[r²SCAN+rVV10] clean Pt(111), surface Pt atom (bonded to 9 Pt, and to Cl of the adsorbate; level with the adsorbate-free surface's top heavy atom; one of 5 alike) beside the adsorbed product of the step MoOCl4 → MoOCl3* + Cl*, θ = 0.94 nm⁻² (remark: the program warned about the relaxation's electronic state; the product may have lower forms): lower end of the Pt–Pt bond-length range = 2.69 angstrom, largest bond length d(Pt–Pt) = 2.98 angstrom, Pt–Cl(ads) bond length = 2.47 angstrom